First-principles data

Compound, Case, Functional, Remark, Calculated bandgap of the undoped material [eV]
GaAs (F-43m) at a substitutional C doping level of 6.9×10²⁰ cm⁻³ (Ga-site dopant fraction x = 3.12%), "periodic array of neutral dopants, at the undoped r2SCAN lattice, no spin-orbit coupling", LAK on r2SCAN geometries, not checked against measurements, 1.414